r²SCAN on HSE06 geometries run on cubic yttrium oxide (No. 206), vacant Y site, charge +1, spin 1, on the Y site with 6 O at a mean 2.28 Å, about C1 symmetry, nucleus: Y with 6 O at 2.17 to 2.40 Å, 2.4 Å from the atom with the most spin (remark: the state is in doubt; the isotropic part lacks core polarization) finished: isotropic ⁸⁹Y hyperfine coupling a = 2.00 MHz, axial ⁸⁹Y hyperfine coupling b (A∥ = a + 2b) = -0.32 MHz